2H-MoTe<sub>2</sub>, Zn atom occupying a Mo lattice site (Zn<sub>Mo</sub>) | r2SCAN+rVV10 | distance from the Zn atom to its nearest neighbour, Te (charge +2): 2.72 Å | displacement of the Zn atom from the lattice site (charge +2): 0.18 Å | distance from the Zn atom to its nearest neighbour, Te (charge -2): 2.66 Å | displacement of the Zn atom from the lattice site (charge -2): 0.97 Å